Computed values

[GGA-PBEsol] Zr-substituted perovskite SrTiO3 (1 Zr on Ti sites per 4 formula units), P4 phase in a (001) film epitaxially constrained to the SrVO3 lattice, referred to pseudocubic axes a ≤ b (remark: the same calculation in r2SCAN+rVV10 missed its lab check; for one orientation of the dopants; the cell is polar, so this may be a frozen ferroelectric's response; r2SCAN+rVV10 missed a lab check of how strain shifts anatase's soft mode; omits the quantum motion that keeps real SrTiO3 non-polar): polar soft-mode frequency ωSM along a = 142 cm-1, b-axis soft-mode frequency = 142 cm-1, frequency of the c-polarised soft phonon = 131 cm-1, fraction of the a-axis ionic permittivity due to the soft mode = 0.22, soft-mode fraction of the ionic dielectric tensor component ε_ion,bb = 0.22, c-axis soft-mode contribution normalized to the c-axis ionic dielectric constant = 0.15
[GGA-PBEsol] perovskite BaCeO3, stress-free, space group Pnma, pseudocubic axes a ≤ b ≤ c (remark: the same calculation in r2SCAN+rVV10 missed its lab check): polar soft-mode frequency ωSM along a = 89 cm-1, b-axis soft-mode frequency = 105 cm-1, frequency of the c-polarised soft phonon = 105 cm-1, fraction of the a-axis ionic permittivity due to the soft mode = 0.14, soft-mode fraction of the ionic dielectric tensor component ε_ion,bb = 0.17, c-axis soft-mode contribution normalized to the c-axis ionic dielectric constant = 0.17
[r²SCAN+rVV10] (111)-oriented SrTiO3/BaTiO3 perovskite superlattice, alternating 1 and 3 cation layers, zero stress, space group R3m, pseudocubic axes with a ≤ b ≤ c (remark: this method missed its lab check; the cell is polar, so this may be a frozen ferroelectric's response; omits the quantum motion that keeps real SrTiO3 non-polar): polar soft-mode frequency ωSM along a = 166 cm-1, b-axis soft-mode frequency = 166 cm-1, frequency of the c-polarised soft phonon = 166 cm-1, fraction of the a-axis ionic permittivity due to the soft mode = 0.22, soft-mode fraction of the ionic dielectric tensor component ε_ion,bb = 0.22, c-axis soft-mode contribution normalized to the c-axis ionic dielectric constant = 0.30
[r²SCAN+rVV10] perovskite polymorph of KNbO3, (001) film, +2% biaxial epitaxial strain, Amm2, apc ≤ bpc (remark: this method missed its lab check; the cell is polar, so this may be a frozen ferroelectric's response; r2SCAN+rVV10 missed a lab check of how strain shifts anatase's soft mode): polar soft-mode frequency ωSM along a = 287 cm-1, b-axis soft-mode frequency = 287 cm-1, frequency of the c-polarised soft phonon = 146 cm-1, fraction of the a-axis ionic permittivity due to the soft mode = 0.38, soft-mode fraction of the ionic dielectric tensor component ε_ion,bb = 0.38, c-axis soft-mode contribution normalized to the c-axis ionic dielectric constant = 0.86
[GGA-PBEsol] Ruddlesden-Popper phase Sr4Ti3O10, (001) film at +0.5% biaxial strain, space group Cmc21, the ideal Ruddlesden-Popper cell's axes a ≤ b (remark: the same calculation in r2SCAN+rVV10 missed its lab check; functionals disagree on whether it's polar; the cell is polar, so this may be a frozen ferroelectric's response; its symmetry isn't settled; r2SCAN+rVV10 missed a lab check of how strain shifts anatase's soft mode): polar soft-mode frequency ωSM along a = 39 cm-1, b-axis soft-mode frequency = 39 cm-1, frequency of the c-polarised soft phonon = 173 cm-1, fraction of the a-axis ionic permittivity due to the soft mode = 0.62, soft-mode fraction of the ionic dielectric tensor component ε_ion,bb = 0.62, c-axis soft-mode contribution normalized to the c-axis ionic dielectric constant = 0.32
[GGA-PBEsol] Ruddlesden-Popper phase Ba2TiO4, stress-free, space group Cmcm, the ideal Ruddlesden-Popper cell's axes a ≤ b (remark: the same calculation in r2SCAN+rVV10 missed its lab check; functionals give different space groups): polar soft-mode frequency ωSM along a = 97 cm-1, b-axis soft-mode frequency = 97 cm-1, frequency of the c-polarised soft phonon = 183 cm-1, fraction of the a-axis ionic permittivity due to the soft mode = 0.62, soft-mode fraction of the ionic dielectric tensor component ε_ion,bb = 0.62, c-axis soft-mode contribution normalized to the c-axis ionic dielectric constant = 0.51
[DFT-LDA] (Sr, F) co-doped anatase TiO2 (1 Sr_Ti + 2 F_O in 16 f.u.), lowest-energy config. found, stress = 0, SG P-4m2, ideal anatase axes, a ≤ b (remark: the same calculation in r2SCAN+rVV10 missed its lab check): polar soft-mode frequency ωSM along a = 246 cm-1, b-axis soft-mode frequency = 246 cm-1, frequency of the c-polarised soft phonon = 316 cm-1, fraction of the a-axis ionic permittivity due to the soft mode = 0.20, soft-mode fraction of the ionic dielectric tensor component ε_ion,bb = 0.20, c-axis soft-mode contribution normalized to the c-axis ionic dielectric constant = 0.42
[GGA-PBEsol] anatase TiO2 with 1 In for Ti and 1 V for Ti in 8 formula units, lowest arrangement found, stress-free, space group Cmm2, the ideal anatase cell's axes a ≤ b (remark: the same calculation in r2SCAN+rVV10 missed its lab check; the cell is polar, so this may be a frozen ferroelectric's response): polar soft-mode frequency ωSM along a = 62 cm-1, b-axis soft-mode frequency = 234 cm-1, frequency of the c-polarised soft phonon = 336 cm-1, fraction of the a-axis ionic permittivity due to the soft mode = 0.66, soft-mode fraction of the ionic dielectric tensor component ε_ion,bb = 0.63, c-axis soft-mode contribution normalized to the c-axis ionic dielectric constant = 0.26
[r²SCAN+rVV10] perovskite polymorph of BaZrO3, film orientation: (001), biaxial strain: -3%, SG: I4/mcm, axes: pseudocubic, a ≤ b (remark: this method missed its lab check; r2SCAN+rVV10 missed a lab check of how strain shifts anatase's soft mode): polar soft-mode frequency ωSM along a = 145 cm-1, b-axis soft-mode frequency = 145 cm-1, frequency of the c-polarised soft phonon = 140 cm-1, fraction of the a-axis ionic permittivity due to the soft mode = 0.24, soft-mode fraction of the ionic dielectric tensor component ε_ion,bb = 0.24, c-axis soft-mode contribution normalized to the c-axis ionic dielectric constant = 0.96
[DFT-LDA] (100) TiO2/SnO2 SL (anatase), 1 and 1 cation planes in turn, stress-free, space group Pmma, the ideal anatase cell's axes (remark: the same calculation in r2SCAN+rVV10 missed its lab check): polar soft-mode frequency ωSM along a = 127 cm-1, b-axis soft-mode frequency = 41 cm-1, frequency of the c-polarised soft phonon = 406 cm-1, fraction of the a-axis ionic permittivity due to the soft mode = 0.58, soft-mode fraction of the ionic dielectric tensor component ε_ion,bb = 0.41, c-axis soft-mode contribution normalized to the c-axis ionic dielectric constant = 0.85
[r²SCAN+rVV10] 16-formula-unit anatase TiO2 cell containing 2 Al_Ti and 1 oxygen vacancy (V_O), lowest-energy config. found, stress = 0, SG P2/m, ideal anatase axes, a ≤ b (remark: this method missed its lab check; its symmetry isn't settled): polar soft-mode frequency ωSM along a = 271 cm-1, b-axis soft-mode frequency = 247 cm-1, frequency of the c-polarised soft phonon = 6 cm-1, fraction of the a-axis ionic permittivity due to the soft mode = 0.37, soft-mode fraction of the ionic dielectric tensor component ε_ion,bb = 0.39, c-axis soft-mode contribution normalized to the c-axis ionic dielectric constant = 0.14
[r²SCAN+rVV10] rutile-structured TiO2 with 1 lead substituted for titanium and 2 interstitially incorporated hydrogen per 8 formula units, most stable ordering identified (Cm), optimized at zero stress, undistorted rutile axes labeled so that a ≤ b (remark: this method missed its lab check; undoped rutile TiO2 comes out much too soft): polar soft-mode frequency ωSM along a = 221 cm-1, b-axis soft-mode frequency = 221 cm-1, frequency of the c-polarised soft phonon = 160 cm-1, fraction of the a-axis ionic permittivity due to the soft mode = 0.14, soft-mode fraction of the ionic dielectric tensor component ε_ion,bb = 0.20, c-axis soft-mode contribution normalized to the c-axis ionic dielectric constant = 0.11
[r²SCAN+rVV10] Zr-substituted perovskite SrTiO3 (1 Zr on Ti sites per 8 formula units), stress-free, space group R3, pseudocubic axes a ≤ b ≤ c (remark: this method missed its lab check; the cell is polar, so this may be a frozen ferroelectric's response; omits the quantum motion that keeps real SrTiO3 non-polar): polar soft-mode frequency ωSM along a = 61 cm-1, b-axis soft-mode frequency = 61 cm-1, frequency of the c-polarised soft phonon = 61 cm-1, fraction of the a-axis ionic permittivity due to the soft mode = 0.10, soft-mode fraction of the ionic dielectric tensor component ε_ion,bb = 0.10, c-axis soft-mode contribution normalized to the c-axis ionic dielectric constant = 0.10
[DFT-LDA] rutile phase of TiO2, (101) film at -2% biaxial strain, space group P21/c, the ideal rutile cell's axes (remark: the same calculation in r2SCAN+rVV10 missed its lab check; r2SCAN+rVV10 missed a lab check of how strain shifts anatase's soft mode; undoped rutile TiO2 comes out much too soft): polar soft-mode frequency ωSM along a = 131 cm-1, b-axis soft-mode frequency = 98 cm-1, frequency of the c-polarised soft phonon = 131 cm-1, fraction of the a-axis ionic permittivity due to the soft mode = 0.77, soft-mode fraction of the ionic dielectric tensor component ε_ion,bb = 0.12, c-axis soft-mode contribution normalized to the c-axis ionic dielectric constant = 0.46
[r²SCAN+rVV10] anatase TiO2 with 2 Sc for Ti and 1 O vacancy in 12 formula units, lowest arrangement found, stress-free, space group P1, the ideal anatase cell's axes a ≤ b (remark: this method missed its lab check; the cell is polar, so this may be a frozen ferroelectric's response): polar soft-mode frequency ωSM along a = 287 cm-1, b-axis soft-mode frequency = 84 cm-1, frequency of the c-polarised soft phonon = 367 cm-1, fraction of the a-axis ionic permittivity due to the soft mode = 0.20, soft-mode fraction of the ionic dielectric tensor component ε_ion,bb = 0.18, c-axis soft-mode contribution normalized to the c-axis ionic dielectric constant = 0.14
[r²SCAN+rVV10] rs-MgO (16-f.u. supercell, 2 Mg replaced with Be), one quasi-random cell, (111) film clamped to the lattice of TiN, space group P1, pseudocubic axes a ≤ b ≤ c (remark: this method missed its lab check; r2SCAN+rVV10 missed a lab check of how strain shifts anatase's soft mode): polar soft-mode frequency ωSM along a = 418 cm-1, b-axis soft-mode frequency = 395 cm-1, frequency of the c-polarised soft phonon = 390 cm-1, fraction of the a-axis ionic permittivity due to the soft mode = 0.12, soft-mode fraction of the ionic dielectric tensor component ε_ion,bb = 0.12, c-axis soft-mode contribution normalized to the c-axis ionic dielectric constant = 0.21
[GGA-PBEsol] Ba-substituted perovskite SrTiO3 (3 Ba on Sr sites per 4 formula units), lowest arrangement found, (111) film at -2% biaxial strain, space group Pm, pseudocubic axes a ≤ b ≤ c (remark: the same calculation in r2SCAN+rVV10 missed its lab check; functionals disagree on how polar it is; for one orientation of the dopants; the cell is polar, so this may be a frozen ferroelectric's response; r2SCAN+rVV10 missed a lab check of how strain shifts anatase's soft mode; omits the quantum motion that keeps real SrTiO3 non-polar): polar soft-mode frequency ωSM along a = 141 cm-1, b-axis soft-mode frequency = 158 cm-1, frequency of the c-polarised soft phonon = 158 cm-1, fraction of the a-axis ionic permittivity due to the soft mode = 0.16, soft-mode fraction of the ionic dielectric tensor component ε_ion,bb = 0.12, c-axis soft-mode contribution normalized to the c-axis ionic dielectric constant = 0.12
[r²SCAN+rVV10] anatase TiO2 with 4 Ga for Ti and 4 Ta for Ti in 8 formula units, lowest arrangement found, stress-free, space group P2/c, the ideal anatase cell's axes a ≤ b (remark: this method missed its lab check): polar soft-mode frequency ωSM along a = 276 cm-1, b-axis soft-mode frequency = 276 cm-1, frequency of the c-polarised soft phonon = 276 cm-1, fraction of the a-axis ionic permittivity due to the soft mode = 0.25, soft-mode fraction of the ionic dielectric tensor component ε_ion,bb = 0.25, c-axis soft-mode contribution normalized to the c-axis ionic dielectric constant = 0.10
[r²SCAN+rVV10] Y-substituted perovskite SrTiO3 (1 Y_Ti + 1 H_i per 4 f.u.), zero-stress geometry in P1, lowest-energy atomic arrangement found, axes chosen so that apc ≤ bpc ≤ cpc (remark: this method missed its lab check; the cell is polar, so this may be a frozen ferroelectric's response; omits the quantum motion that keeps real SrTiO3 non-polar): polar soft-mode frequency ωSM along a = 93 cm-1, b-axis soft-mode frequency = 113 cm-1, frequency of the c-polarised soft phonon = 174 cm-1, fraction of the a-axis ionic permittivity due to the soft mode = 0.24, soft-mode fraction of the ionic dielectric tensor component ε_ion,bb = 0.30, c-axis soft-mode contribution normalized to the c-axis ionic dielectric constant = 0.15
[GGA-PBEsol] Ruddlesden-Popper phase Ca4Ti3O10, P21/c, fully optimized at zero pressure, axes referred to the Ruddlesden-Popper aristotype, a ≤ b (remark: the same calculation in r2SCAN+rVV10 missed its lab check; the Ruddlesden-Popper cell can't hold tilts that may lower it): polar soft-mode frequency ωSM along a = 61 cm-1, b-axis soft-mode frequency = 61 cm-1, frequency of the c-polarised soft phonon = 199 cm-1, fraction of the a-axis ionic permittivity due to the soft mode = 0.41, soft-mode fraction of the ionic dielectric tensor component ε_ion,bb = 0.41, c-axis soft-mode contribution normalized to the c-axis ionic dielectric constant = 0.12
[r²SCAN+rVV10] Hf-substituted perovskite SrTiO3 (1 Hf on Ti sites per 4 formula units), (001) film, +1% epitaxial strain, P1 structure, pseudocubic cell with a ≤ b (remark: this method missed its lab check; for one orientation of the dopants; the cell is polar, so this may be a frozen ferroelectric's response; r2SCAN+rVV10 missed a lab check of how strain shifts anatase's soft mode; omits the quantum motion that keeps real SrTiO3 non-polar): polar soft-mode frequency ωSM along a = 159 cm-1, b-axis soft-mode frequency = 39 cm-1, frequency of the c-polarised soft phonon = 202 cm-1, fraction of the a-axis ionic permittivity due to the soft mode = 0.16, soft-mode fraction of the ionic dielectric tensor component ε_ion,bb = 0.16, c-axis soft-mode contribution normalized to the c-axis ionic dielectric constant = 0.33
[DFT-LDA] TiO2 in the anatase structure with Ti-site substitution of 1 Te per 16 f.u., equilibrium P-4m2 lattice, parent anatase cell axes ordered so that a ≤ b (remark: the same calculation in r2SCAN+rVV10 missed its lab check; functionals give different space groups): polar soft-mode frequency ωSM along a = 235 cm-1, b-axis soft-mode frequency = 235 cm-1, frequency of the c-polarised soft phonon = 333 cm-1
[r²SCAN+rVV10] Ruddlesden-Popper Sr3Ti2O7 with 1 Ca for Sr in 2 formula units, stress-free, space group P1, the ideal Ruddlesden-Popper cell's axes a ≤ b (remark: this method missed its lab check; the cell is polar, so this may be a frozen ferroelectric's response): polar soft-mode frequency ωSM along a = 107 cm-1, b-axis soft-mode frequency = 142 cm-1, frequency of the c-polarised soft phonon = 204 cm-1, fraction of the a-axis ionic permittivity due to the soft mode = 0.28, soft-mode fraction of the ionic dielectric tensor component ε_ion,bb = 0.55, c-axis soft-mode contribution normalized to the c-axis ionic dielectric constant = 0.25
[r²SCAN+rVV10] perovskite polymorph of CaZrO3, film orientation: (110), biaxial strain: 0%, SG: P-1, axes: pseudocubic, a ≤ b (remark: this method missed its lab check; r2SCAN+rVV10 missed a lab check of how strain shifts anatase's soft mode): polar soft-mode frequency ωSM along a = 86 cm-1, b-axis soft-mode frequency = 179 cm-1, frequency of the c-polarised soft phonon = 179 cm-1, fraction of the a-axis ionic permittivity due to the soft mode = 0.65, soft-mode fraction of the ionic dielectric tensor component ε_ion,bb = 0.14, c-axis soft-mode contribution normalized to the c-axis ionic dielectric constant = 0.14
[r²SCAN+rVV10] perovskite SrTiO3, (001) film at +0.5% biaxial strain, space group Ima2, pseudocubic axes a ≤ b (remark: this method missed its lab check; the cell is polar, so this may be a frozen ferroelectric's response; its symmetry isn't settled; r2SCAN+rVV10 missed a lab check of how strain shifts anatase's soft mode; omits the quantum motion that keeps real SrTiO3 non-polar): polar soft-mode frequency ωSM along a = 22 cm-1, b-axis soft-mode frequency = 22 cm-1, frequency of the c-polarised soft phonon = 41 cm-1, fraction of the a-axis ionic permittivity due to the soft mode = 0.46, soft-mode fraction of the ionic dielectric tensor component ε_ion,bb = 0.46, c-axis soft-mode contribution normalized to the c-axis ionic dielectric constant = 0.21
[r²SCAN+rVV10] rutile phase of TiO2, (110) film clamped to the lattice of WO2, space group Imma, the ideal rutile cell's axes a ≤ b (remark: this method missed its lab check; r2SCAN+rVV10 missed a lab check of how strain shifts anatase's soft mode; undoped rutile TiO2 comes out much too soft): polar soft-mode frequency ωSM along a = 190 cm-1, b-axis soft-mode frequency = 190 cm-1, frequency of the c-polarised soft phonon = 146 cm-1, fraction of the a-axis ionic permittivity due to the soft mode = 0.45, soft-mode fraction of the ionic dielectric tensor component ε_ion,bb = 0.45, c-axis soft-mode contribution normalized to the c-axis ionic dielectric constant = 0.14
[DFT-LDA] rutile TiO2 with 1 Ti replaced by Sn in a supercell of 8 formula units, (001) film at -2% biaxial strain, space group Immm, the ideal rutile cell's axes a ≤ b (remark: the same calculation in r2SCAN+rVV10 missed its lab check; functionals give different space groups; r2SCAN+rVV10 missed a lab check of how strain shifts anatase's soft mode; undoped rutile TiO2 comes out much too soft): polar soft-mode frequency ωSM along a = 50 cm-1, b-axis soft-mode frequency = 50 cm-1, frequency of the c-polarised soft phonon = 91 cm-1, fraction of the a-axis ionic permittivity due to the soft mode = 0.50, soft-mode fraction of the ionic dielectric tensor component ε_ion,bb = 0.50, c-axis soft-mode contribution normalized to the c-axis ionic dielectric constant = 0.50
[GGA-PBEsol] rutile cell of 8 TiO2 formula units in which 2 Ga and 1 Mo occupy Ti sites, lowest-energy configuration found, zero stress, space group Imm2, ideal rutile axes a ≤ b (remark: the same calculation in r2SCAN+rVV10 missed its lab check; the cell is polar, so this may be a frozen ferroelectric's response; undoped rutile TiO2 comes out much too soft): polar soft-mode frequency ωSM along a = 66 cm-1, b-axis soft-mode frequency = 66 cm-1, frequency of the c-polarised soft phonon = 124 cm-1, fraction of the a-axis ionic permittivity due to the soft mode = 0.57, soft-mode fraction of the ionic dielectric tensor component ε_ion,bb = 0.57, c-axis soft-mode contribution normalized to the c-axis ionic dielectric constant = 0.42
[r²SCAN+rVV10] rutile TiO2 with 2 Ge for Ti in 8 formula units, one quasi-random cell, stress-free, space group Cm, the ideal rutile cell's axes a ≤ b (remark: this method missed its lab check; functionals disagree on whether it's polar; undoped rutile TiO2 comes out much too soft): polar soft-mode frequency ωSM along a = 29 cm-1, b-axis soft-mode frequency = 29 cm-1, frequency of the c-polarised soft phonon = 250 cm-1, fraction of the a-axis ionic permittivity due to the soft mode = 0.34, soft-mode fraction of the ionic dielectric tensor component ε_ion,bb = 0.34, c-axis soft-mode contribution normalized to the c-axis ionic dielectric constant = 0.67
[r²SCAN+rVV10] perovskite polymorph of SrTiO3, (110) film clamped to the lattice of SrRuO3, space group Cc, pseudocubic axes a ≤ b (remark: this method missed its lab check; functionals disagree on how polar it is; the cell is polar, so this may be a frozen ferroelectric's response; its symmetry isn't settled; r2SCAN+rVV10 missed a lab check of how strain shifts anatase's soft mode; omits the quantum motion that keeps real SrTiO3 non-polar): polar soft-mode frequency ωSM along a = 34 cm-1, b-axis soft-mode frequency = 34 cm-1, frequency of the c-polarised soft phonon = 25 cm-1, fraction of the a-axis ionic permittivity due to the soft mode = 0.12, soft-mode fraction of the ionic dielectric tensor component ε_ion,bb = 0.12, c-axis soft-mode contribution normalized to the c-axis ionic dielectric constant = 0.26
[GGA-PBEsol] anatase-type TiO2 containing 2 oxygen vacancies and 4 Ti-site Al for every 8 formula units, most favorable arrangement found, P1 symmetry, no external stress, a ≤ b in the ideal anatase frame (remark: the same calculation in r2SCAN+rVV10 missed its lab check; the anatase cell is probably only metastable; the anatase cell is partly reconstructed): polar soft-mode frequency ωSM along a = 283 cm-1, b-axis soft-mode frequency = 104 cm-1, frequency of the c-polarised soft phonon = 301 cm-1, fraction of the a-axis ionic permittivity due to the soft mode = 0.09, soft-mode fraction of the ionic dielectric tensor component ε_ion,bb = 0.15, c-axis soft-mode contribution normalized to the c-axis ionic dielectric constant = 0.15
[r²SCAN+rVV10] anatase TiO2 co-doped with 1 In substituting for Ti and 1 interstitial Li per 8 formula units, most stable configuration found, fully relaxed cell, Cm symmetry, parent anatase axes a ≤ b (remark: this method missed its lab check; the cell is polar, so this may be a frozen ferroelectric's response): polar soft-mode frequency ωSM along a = 124 cm-1, b-axis soft-mode frequency = 52 cm-1, frequency of the c-polarised soft phonon = 124 cm-1, fraction of the a-axis ionic permittivity due to the soft mode = 0.21, soft-mode fraction of the ionic dielectric tensor component ε_ion,bb = 0.28, c-axis soft-mode contribution normalized to the c-axis ionic dielectric constant = 0.16